orthorhombic Y₃Rh₃Ga₈ (Immm) by r2SCAN meta-GGA -> γ (most stable face and termination) 1.17 J/m2, Φ (lowest-energy face, lowest-energy termination) 4.26 eV
trigonal Sc₂C (P-3m1) by r2SCAN meta-GGA -> γ (most stable face and termination) 0.97 J/m2, Φ (lowest-energy face, lowest-energy termination) 3.77 eV
ScHfSb (P4/nmm) by r2SCAN meta-GGA -> γ (most stable face and termination) 0.67 J/m2, Φ (lowest-energy face, lowest-energy termination) 4.16 eV
orthorhombic Ti₄ZnN₂ (Cmcm) by r2SCAN meta-GGA -> γ (most stable face and termination) 1.91 J/m2, Φ (lowest-energy face, lowest-energy termination) 3.80 eV
hexagonal ScPtIn (P-62m) by r2SCAN meta-GGA -> γ (most stable face and termination) 1.12 J/m2, Φ (lowest-energy face, lowest-energy termination) 4.13 eV
orthorhombic Mo₂BC (Cmcm) by r2SCAN meta-GGA -> γ (most stable face and termination) 2.01 J/m2, Φ (lowest-energy face, lowest-energy termination) 4.12 eV
trigonal Ti₂W (P-3m1) by DFT (PBEsol) -> γ (most stable face and termination) 2.21 J/m2, Φ (lowest-energy face, lowest-energy termination) 4.36 eV
Fe2Co2Ge (R-3m) by r2SCAN meta-GGA -> γ (most stable face and termination) 1.62 J/m2
hexagonal Zr₁₀Ga₃Bi₃ (P-62m) by r2SCAN meta-GGA -> γ (most stable face and termination) 0.68 J/m2, Φ (lowest-energy face, lowest-energy termination) 3.97 eV
monoclinic Sc₄SbTe₄ (C2/m) by r2SCAN+rVV10 -> γ (most stable face and termination) 0.48 J/m2, Φ (lowest-energy face, lowest-energy termination) 4.34 eV
tetragonal BaPtIn₆ (P4/mmm) by r2SCAN meta-GGA -> γ (most stable face and termination) 0.64 J/m2, Φ (lowest-energy face, lowest-energy termination) 3.93 eV
hexagonal Ba₂RhZn (P6₃/mmc) by r2SCAN+rVV10 -> γ (most stable face and termination) 0.27 J/m2, Φ (lowest-energy face, lowest-energy termination) 2.65 eV
TiTa6W5 (Immm) by r2SCAN+rVV10 -> γ (most stable face and termination) 2.82 J/m2, Φ (lowest-energy face, lowest-energy termination) 4.77 eV
tetragonal Sc₃Rh₅B₂ (P4/mbm) by r2SCAN+rVV10 -> γ (most stable face and termination) 2.43 J/m2
tetragonal Fe₃AlSi₂ (P4/mmm) by r2SCAN meta-GGA -> γ (most stable face and termination) 2.16 J/m2, Φ (lowest-energy face, lowest-energy termination) 4.28 eV
orthorhombic Sc₄S₃ (Cmmm) by r2SCAN meta-GGA -> γ (most stable face and termination) 0.72 J/m2, Φ (lowest-energy face, lowest-energy termination) 2.86 eV
hexagonal Ti₂CdN (P6₃/mmc) by r2SCAN meta-GGA -> γ (most stable face and termination) 0.81 J/m2, Φ (lowest-energy face, lowest-energy termination) 4.57 eV
orthorhombic Cu₆InGe (Pmm2) by r2SCAN+rVV10 -> γ (most stable face and termination) 1.05 J/m2, Φ (lowest-energy face, lowest-energy termination) 4.15 eV
tetragonal Hf₅BN₄ (I4/m) by r2SCAN meta-GGA -> γ (most stable face and termination) 1.72 J/m2
orthorhombic Sc₂Rh₅Si (Cmmm) by r2SCAN meta-GGA -> γ (most stable face and termination) 1.95 J/m2
hexagonal Zr₅Si₃N (P6₃/mcm) by r2SCAN meta-GGA -> γ (most stable face and termination) 1.84 J/m2, Φ (lowest-energy face, lowest-energy termination) 3.55 eV
monoclinic Gd₄Mg₃Co₂ (P2/m) by r2SCAN meta-GGA -> γ (most stable face and termination) 0.77 J/m2
tetragonal Y₃As₂Te (I4/mmm) by r2SCAN meta-GGA -> γ (most stable face and termination) 0.33 J/m2, Φ (lowest-energy face, lowest-energy termination) 2.96 eV
tetragonal U₂Pt₂In (P4/mbm) by r2SCAN meta-GGA -> γ (most stable face and termination) 1.13 J/m2